Computed values

Task: estimate the WC result for CoAgRu6 [P2/m] (remark: doubtful: it includes the strain energy of another functional's geometry).
Answer: heat of formation 0.3 eV per atom

Task: estimate the PET-OMat-S (machine-learned potential) result for InGa6As7 [R3m].
Answer: heat of formation -0.3 eV per atom